We ran hybrid DFT (HSE06) on an added Sb atom (bonded to 2 O at 1.94 to 1.95 Å and 1 Si at 2.62 Å; 1.7 Å into the amorphous SiO2 from the interface) at a Si dangling bond (backed by two O and one Si) with Sb in place of the Si (charge 0; 1.7 Å into the amorphous SiO2 from the interface) in a stack of SiO2 on Si(110) (remark: one small model of the interface) and found that its IAO partial charge on Sb in the ground state is 1.18 e.